1. Sr7Ca (space group Fm-3m): r2SCAN bulk modulus B 12 GPa
2. monoclinic RbCr3O8 (space group C2/m, monoclinic): r2SCAN+U bulk modulus B 32 GPa